First-principles data

We ran PBEsol+DMFT on Mo3Al8 (C2/m) and found that its largest lasting moment of a d shell in the paramagnet is 0.071 μB and its largest instantaneous moment of a d shell is 1.688 μB.
We ran PBEsol+DMFT on Mn replacing Cr (12-fold site) in Cr5P4 (I4/m, No. 87) (1 of 15 replaced) and found that its largest lasting moment of a d shell in the paramagnet is 1.561 μB and its largest instantaneous moment of a d shell is 2.391 μB.
We ran PBEsol+DMFT on the (10-11) surface of Ti2N (P-31m) (9.7 Å film) and found that its largest lasting moment of a d shell in the paramagnet is 0.336 μB, its largest instantaneous moment of a d shell is 1.597 μB and its mass enhancement of the quasiparticles is 1.264.
We ran PBEsol+DMFT on a neutral Te-on-Mo antisite (site 2 of 2) in WMo2VTe8 (P1) (24-atom cell) and found that its largest lasting moment of a d shell in the paramagnet is 1.493 μB and its largest instantaneous moment of a d shell is 2.288 μB.